First-principles data

potassium palladium fluoride K₃Pd₂F₁₂ (space group P4̄m2)
functional: r2SCAN
net moment: 0.06 μB/atom